First-principles data

| crystal | symmetry | system | theory | remark | result | measured |
|---|---|---|---|---|---|---|
| BaAu₄Cd₄ | P4₂/nmc, tetragonal | - | r2SCAN+rVV10 | - | D_calc 10.79 g/cm³; formation energy ΔE_cp relative to the most competing phases 35 meV/atom; cohesive energy (E_coh) 2.88 eV/atom; total DOS at the Fermi energy 0.35 per eV per atom | - |
| La₂HfO₅ | Pnma, orthorhombic | - | Boltzmann equation in r2SCAN | - | proportion of the phonon thermal conductivity due to interband tunnelling at 300 K in r2SCAN 7.80 %; anisotropy factor κ_lat(max)/κ_lat(min) at T = 300 K from the BTE with the r2SCAN meta-GGA 2.32; smallest eigenvalue of the κ_L tensor at 300 K (r2SCAN-BTE) 3.74 W m⁻¹ K⁻¹; mean relative phonon linewidth at 300 K (r2SCAN) 2.4 %; average lattice thermal conductivity at 300 K from the Boltzmann transport equation with r2SCAN 5.40 W m⁻¹ K⁻¹ | - |
| Ag₂CrO₂ | P3̄m1, trigonal | - | r2SCAN | - | heat of formation -1.33 eV/atom | - |
| KBa8Pt4 | C2/m | - | r2SCAN | - | compression modulus 16 GPa | - |
| ThZn₃ | P6₃/mmc, hexagonal | - | r2SCAN | - | net spin moment 0.00 μB per atom | - |
| ScC | Pnma | - | r2SCAN, with independent particles | - | thin-film extinction coefficient (k) at λ = 193 nm 2.03; film refractive index at 193 nm 2.18; thickness for OD 3 at 193 nm 52 nm | - |
| stannite-type CuZn₂InSe₄ | - | - | PBEsol, with HSE06's band energies | - | acoustic phonon contribution to electron resistivity (to the nearest 5%) 0.00 %; electron transport relaxation time τ_e 130 fs; electron mobility μ_e along the most favorable axis, from full electron–phonon matrix elements 2100 cm2/V·s; abs(S) at n_e = 10¹⁸ cm⁻³ (same model) 200 μV/K; n-type density-of-states effective mass from HSE06 bands 0.12 m_0; basal-plane electron mobility (tetragonal, trigonal or hexagonal crystal) 2100 cm2/V·s | - |
| Sc₄AsSe₃ | Pm3̄m, cubic | - | r2SCAN | - | net spin moment 0.00 μB per atom | - |
| ScAg₃ | Pmmn, orthorhombic | - | r2SCAN, from the optical spectrum | - | Drude plasma frequency 4.56 eV | - |
| Y₃AuO | Cmcm, orthorhombic | (010) surface | r2SCAN+rVV10 | - | surface formation energy 1.25 J m⁻² | - |
| Hf₃SnO₈ | P2, monoclinic | - | r2SCAN+rVV10 | - | compression modulus 187 GPa | - |
| Ti₆Al₂C | Fm3̄m, cubic | - | r2SCAN | - | atomic volume 15.5 Å3/atom | - |
| Si₂BAs | I4̄2d, tetragonal | - | r2SCAN | - | compression modulus 113 GPa | - |
| Nb₃Cl₇ | Cmce, orthorhombic | start: r²SCAN | G₀W₀@r2SCAN | - | smallest direct quasiparticle gap from G0W0 on top of r2SCAN 1.85 eV; r2SCAN-based G0W0 direct–fundamental gap difference 0.00 eV | - |
| MgV₂TeO₇ | P1̄, triclinic | - | r2SCAN with the gap of HSE06, with independent particles | - | thin-film extinction coefficient (k) at λ = 365 nm 0.13; film refractive index at 365 nm 2.19 | - |
| BaCu₂Te₂ | Pnma, orthorhombic | (210) surface | r2SCAN | - | ionization energy 4.16 eV | - |
| In3GaP4 | P-43m | - | Meep, on r2SCAN+rVV10 with the gap of HSE06 | - | wire-grid polarizer extinction ratio at 365 nm 21.1 dB; WGP transmission T (λ = 365 nm) 69 % | - |
| rock-salt LaP | Fm-3m | - | r2SCAN+rVV10 | - | heat of formation -1.82 eV/atom | formation enthalpy = -72.2 kcal/mol (NaCl type) |
| SO₃ | P2₁/c, monoclinic | - | r2SCAN+rVV10 | - | heat of formation -1.16 eV/atom | formation enthalpy = -454.5 kJ/mol (β, 298 K) |
| layered hexagonal MgMoN₂ | - | - | r2SCAN | - | compression modulus 264 GPa | - |
| NaVO2 | R-3m | temperature: 300 | Boltzmann equation in r2SCAN+U | without scattering by spins | average lattice thermal conductivity at 300 K from the Boltzmann transport equation with r2SCAN+U 11.96 W m⁻¹ K⁻¹; κ_lat along the lowest-conductivity axis (T = 300 K, BTE, r²SCAN+U) 7.63 W m⁻¹ K⁻¹; κ_L,max/κ_L,min at 300 K from the r²SCAN+U phonon BTE 1.86 | - |
| Na₂MgSiO₄ | Pc, monoclinic | - | strained cells' stresses (r2SCAN) | - | P-wave modulus M as provided to AMSET 133 GPa | - |
| Ba₂ZnTeO₆ | Fm3̄m, cubic | - | r2SCAN | - | largest principal effective mass of holes 2.21 m_0; energy separation between the highest and second-highest valence bands at the VBM k-point 0.00 eV; minimum VB1–VB2 splitting over states near the VBM 0.00 eV; energy separation between the VBM and the opposite-spin valence band edge 0.00 eV | - |
| orthorhombic ZnSiN₂ | - | - | G₀W₀@r2SCAN | - | N_v*K* (holes, G_0W_0) 4.2; m_h* (G0W0, lightest direction) 0.55 m_0; G0W0 hole effective mass along the heaviest direction 3.68 m_0; assured G₀W₀ valence-band complexity factor 3.8; assured DOS mass m_d* for holes from G₀W₀ 2.79 m_0 | - |